Within r2SCAN, Tb3Ni2Sb2As (R3m) is found to have a crystallographic density D_x of 8.62 g/cm^3, a ΔE vs. competing phases of 109 meV atom⁻¹ and a Fermi-level density of states of 0.22 per eV per atom.

tetragonal TaN (I41md, tetragonal) (no spin) was studied in r2SCAN, where its crystallographic density D_x equals 15.02 g/cm^3 and its cohesion energy equals 7.67 eV/atom. As measured, TaN (hexagonal) has a density of 14.36 g/cm³ (X-ray density). As measured, TaN (hexagonal, P-62m) has a cohesive energy of 7.8 eV per atom (atomization enthalpy at 298 K, thermochemical cycle).

Within r2SCAN, triclinic NH4HPI3 (P-1, triclinic) is found to have a crystallographic density D_x of 3.13 g/cm^3, a ΔE vs. competing phases of 24 meV atom⁻¹ and a cohesion energy of 2.67 eV/atom.

NaPdGe (P213) was studied in r2SCAN, where its crystallographic density D_x equals 4.84 g/cm^3 and its Fermi-level density of states equals 0.476 per eV per atom.

tetragonal ordered Cs0.5Li0.5F (P4/nmm, tetragonal) was studied in r2SCAN+rVV10, where its crystallographic density D_x equals 4.53 g/cm^3 and its cohesion energy equals 4.06 eV/atom.

Within r2SCAN, tetragonal Bi2ZnK (I4/mmm, tetragonal) is found to have a crystallographic density D_x of 6.49 g/cm^3, a cohesion energy of 1.95 eV/atom and a Fermi-level density of states of 0.31 per eV per atom.

Within r2SCAN, orthorhombic CuRbF4 (Cmcm, orthorhombic) is found to have a crystallographic density D_x of 4.30 g/cm^3 and a cohesion energy of 3.52 eV/atom.

Within r2SCAN, orthorhombic Ca3AsN (Pnma, orthorhombic) is found to have a crystallographic density D_x of 3.26 g/cm^3, a ΔE vs. competing phases of -132 meV atom⁻¹ and a cohesion energy of 4.08 eV/atom.